DFT results

crystal	symmetry	case	theory	remark	result
monoclinic Hg3Cd3Se2TeS3	Cm, monoclinic	-	HSE12	-	calculated band gap 0.8 eV
monoclinic Al3Ga2As5	Cm, monoclinic	-0.8% uniaxial strain along [100]	hybrid DFT (HSE06)	-	longest distance from Al to its first shell of neighbours 2.458 Å; mean transverse strain 0.163 %
Sr2LaFeO6	Fm-3m	-	EV93	not the ground state	magnetic moment 0.3 μB/atom
tetragonal Al2GaBN4	I-4, tetragonal	at 9 GPa	DFT (LDA)	-	volume 9 Å³/atom